ScGaAl2O6 (space group P-3m1), +1.5% uniaxial strain along [0001] by PET-OMat-S (machine-learned potential) => ΔE vs. the undeformed cell 1.927 meV/atom, uniaxial normal stress (compression negative) 3.928 GPa
tungsten molybdenum chromium carbide W<sub>2</sub>Mo<sub>2</sub>CrC<sub>5</sub> (space group Amm2), biaxial ε<sub>∥</sub> = -1.5%, (001) plane by PET-OMat-S (machine-learned potential) => ΔE vs. the undeformed cell 12.02 meV/atom, direction-averaged in-plane stress σ<sub>ip</sub> (positive for tension) -13.05 GPa
Pd<sub>2</sub>Si<sub>5</sub>GeP<sub>4</sub> (space group P1), [010] axis strained uniaxially by -4.5% by CHGNet 0.3.0 (machine-learned potential) => ΔE vs. the undeformed cell 4.758 meV/atom, uniaxial normal stress (compression negative) -1.806 GPa
ordered PbSe<sub>0.5</sub>S<sub>0.5</sub> (space group P4/mmm), (001) in-plane biaxial strain of +1.5%, no out-of-plane cell relaxation by DFT (PBEsol) => ΔE vs. the undeformed cell 5.423 meV/atom, direction-averaged in-plane stress σ<sub>ip</sub> (positive for tension) 2.101 GPa
ordered Mg<sub>0.2</sub>Cd<sub>0.8</sub>O (space group I4/m), [100] axis strained uniaxially by -2% by r2SCAN meta-GGA => ΔE vs. the undeformed cell 2.569 meV/atom, uniaxial normal stress (compression negative) -3.252 GPa
Cd<sub>2</sub>ZnS<sub>2</sub>Te (space group P3m1), [1-100] axis strained uniaxially by +0.75% by DFT-LDA => ΔE vs. the undeformed cell 0.164 meV/atom, uniaxial normal stress (compression negative) 0.338 GPa
W2MoSe6 (space group P-6m2), +1.5% biaxial strain in the (0001) plane, other dimensions held by PET-MAD-S 1.6+D3(BJ) (machine-learned potential) => ΔE vs. the undeformed cell 5.989 meV/atom, direction-averaged in-plane stress σ<sub>ip</sub> (positive for tension) 2.919 GPa
SrSc<sub>2</sub>S<sub>3</sub>O (space group Cmc2<sub>1</sub>), biaxial ε<sub>∥</sub> = +1.5%, (001) plane by PET-OMat-S+D3(BJ) (machine-learned potential) => ΔE vs. the undeformed cell 3.384 meV/atom, direction-averaged in-plane stress σ<sub>ip</sub> (positive for tension) 1.844 GPa
wurtzite InSb (space group P63mc), +3.38% shear strain between [11-20] and [0001] by PET-MAD-S 1.6 (machine-learned potential) => ΔE vs. the undeformed cell 2.072 meV/atom, σ<sub>shear</sub> 0.561 GPa
mercury strontium arsenide Hg<sub>4</sub>SrAs<sub>2</sub> (space group R-3m), uniaxially strained by -2.4% along [11-20], zero transverse strain by r2SCAN meta-GGA (remark: doubtful) => ΔE vs. the undeformed cell 3.232 meV/atom
NiRh7Pd2 (space group C2), +1.6% biaxial strain in the (001) plane, other dimensions held by PET-OMat-S (machine-learned potential) => ΔE vs. the undeformed cell 10.97 meV/atom, direction-averaged in-plane stress σ<sub>ip</sub> (positive for tension) 7.498 GPa
Ga<sub>2</sub>Se<sub>2</sub>Te (space group I4<sub>1</sub>md), biaxial ε<sub>∥</sub> = -1%, (100) plane by MACE-MPA-0 (machine-learned potential) => ΔE vs. the undeformed cell 1.037 meV/atom, direction-averaged in-plane stress σ<sub>ip</sub> (positive for tension) -0.558 GPa
K<sub>2</sub>In<sub>2</sub>S<sub>3</sub>Te (space group C2), biaxial ε<sub>∥</sub> = +2%, (010) plane by DFT (PBEsol) => ΔE vs. the undeformed cell 2.804 meV/atom, direction-averaged in-plane stress σ<sub>ip</sub> (positive for tension) 0.735 GPa
titanium telluride Ti<sub>3</sub>Te (space group Pm-3n), [001] axis strained uniaxially by +1% by PET-MAD-S 1.6 (machine-learned potential) => ΔE vs. the undeformed cell 1.010 meV/atom, uniaxial normal stress (compression negative) 1.851 GPa
Hg3Mg5S7Se (space group P3m1), +2% biaxial strain in the (0001) plane, other dimensions held by SevenNet-l3i5 (machine-learned potential) => ΔE vs. the undeformed cell 7.150 meV/atom, direction-averaged in-plane stress σ<sub>ip</sub> (positive for tension) 2.198 GPa
titanium(IV) oxide-B, uniaxially strained by +1% along [100], zero transverse strain by GFN1-xTB (tight binding) => ΔE vs. the undeformed cell 0.744 meV/atom, uniaxial normal stress (compression negative) 2.204 GPa